{"formula": "Ga1 Ge1 Si2", "sg": "R3m, No. 160", "xc": "DFT-r2SCAN", "formation energy per atom [eV per atom]": 0.45}
{"formula": "GaAl2BAs4", "sg": "Pm", "xc": "r²SCAN+SOC", "formation energy per atom [eV per atom]": -0.34}
{"formula": "Lu2 O2 Pt1", "sg": "I4/mmm, No. 139", "xc": "MS2", "remark": "doubtful: it includes the strain energy of another functional's geometry", "formation energy per atom [eV per atom]": -2.56}
{"formula": "Ag1 La1 Se1 Te1", "sg": "R-3m, No. 166", "xc": "mBEEF", "formation energy per atom [eV per atom]": -1.35}
{"formula": "Ca1 Cd1 F6 Hg1", "sg": "Imm2, No. 44", "xc": "SevenNet-l3i5 (machine-learned potential)", "formation energy per atom [eV per atom]": -2.55}
{"formula": "Cd4Zn2Se3STe2", "sg": "C2", "xc": "r²SCAN+D4", "formation energy per atom [eV per atom]": -0.69}
{"formula": "As1 Bi2 Sb1 Sn2 Zn2", "sg": "P1, No. 1", "xc": "DFT-HSE06", "formation energy per atom [eV per atom]": -0.07}
{"formula": "Ag2 Au1 Lu3 Pd6", "sg": "C2/m, No. 12", "xc": "DFT-r2SCAN", "formation energy per atom [eV per atom]": -0.81}
{"formula": "CdHg3Te4", "sg": "P-4m2", "xc": "revTPSS", "formation energy per atom [eV per atom]": -0.16}
{"formula": "Au1 Cs2 Cu1 Se2", "sg": "C2/m, No. 12", "xc": "DFT-r2SCAN", "formation energy per atom [eV per atom]": -0.89}
{"formula": "Ba3SSe2", "sg": "P-3m1", "xc": "DFT (LDA)", "formation energy per atom [eV per atom]": -2.12}
{"formula": "Ag1 Ba1 Sc1 Se1 Te2", "sg": "Cmcm, No. 63", "xc": "DFT-r2SCAN", "formation energy per atom [eV per atom]": -1.45}
{"formula": "C2 Mg1 Na2 O6", "sg": "R-3m, No. 166", "xc": "AM05", "remark": "doubtful: it includes the strain energy of another functional's geometry", "formation energy per atom [eV per atom]": -1.89}
{"formula": "InAlSe3", "sg": "R32", "xc": "DFT-HSE06", "remark": "doubtful: it includes the strain energy of another functional's geometry", "formation energy per atom [eV per atom]": -0.73}
{"formula": "Ir3 Mo1 Ti4", "sg": "I4/mmm, No. 139", "xc": "LAK", "remark": "doubtful: it includes the strain energy of another functional's geometry", "formation energy per atom [eV per atom]": -0.91}
{"formula": "YAgS2", "sg": "P3m1", "xc": "DFT-PBEsol", "formation energy per atom [eV per atom]": -1.38}
{"formula": "Mn1 Pt7", "sg": "Fm-3m, No. 225", "xc": "DFT-PBEsol", "remark": "not the ground state", "formation energy per atom [eV per atom]": -0.15}
{"formula": "MoAs2 (molybdenum diarsenide)", "sg": "P-6m2, No. 187", "xc": "DFT-PBEsol", "formation energy per atom [eV per atom]": -0.20}
{"formula": "Fe1 Mo1 V2", "sg": "F-43m, No. 216", "xc": "MACE-MPA-0 (machine-learned potential)", "formation energy per atom [eV per atom]": 0.00}
{"formula": "Au2 Ba1 Ca1 Sb2", "sg": "P-3m1, No. 164", "xc": "BLYP", "remark": "doubtful: it includes the strain energy of another functional's geometry", "formation energy per atom [eV per atom]": -0.90}
{"formula": "Cr2InB2", "sg": "Cmmm", "xc": "DFT-PBEsol", "formation energy per atom [eV per atom]": -0.20}
{"formula": "Cs2LiYI6", "sg": "Fm-3m", "xc": "DFT (LDA)", "formation energy per atom [eV per atom]": -1.79}
{"formula": "Sc2ZrIn", "sg": "Pmmm", "xc": "DFT-r2SCAN", "formation energy per atom [eV per atom]": -0.26}
{"formula": "Hf1 N6 Zr5", "sg": "P-6m2, No. 187", "xc": "r²SCAN-L", "formation energy per atom [eV per atom]": -1.85}
{"formula": "Nb1 Si6 W2", "sg": "Fmmm, No. 69", "xc": "DFT-HSE06", "remark": "doubtful: it includes the strain energy of another functional's geometry", "formation energy per atom [eV per atom]": -0.41}
{"formula": "Al2 Bi3 Ga2 P1", "sg": "Amm2, No. 38", "xc": "r²SCAN+D4", "formation energy per atom [eV per atom]": -0.06}
{"formula": "MgCdS2", "sg": "I-42d", "xc": "WC", "remark": "doubtful: it includes the strain energy of another functional's geometry", "formation energy per atom [eV per atom]": -1.03}
{"formula": "Ag1 Ba2 Br6 Rb1", "sg": "R3, No. 146", "xc": "MACE-MPA-0 (machine-learned potential)", "formation energy per atom [eV per atom]": -1.85}
{"formula": "Ga1 Si1 Ti1", "sg": "Cmcm, No. 63", "xc": "r²SCAN+SOC", "formation energy per atom [eV per atom]": -0.52}
{"formula": "B2 Co1 Fe1", "sg": "Imm2, No. 44", "xc": "DFT-r2SCAN", "formation energy per atom [eV per atom]": -0.03}
{"formula": "N3 Sc1 Zr2", "sg": "P-3m1, No. 164", "xc": "DFT-r2SCAN", "formation energy per atom [eV per atom]": -2.05}
{"formula": "Hf1 O8 Si1 Zr2", "sg": "P-42m, No. 111", "xc": "rev-vdW-DF2", "remark": "doubtful: it includes the strain energy of another functional's geometry", "formation energy per atom [eV per atom]": -3.51}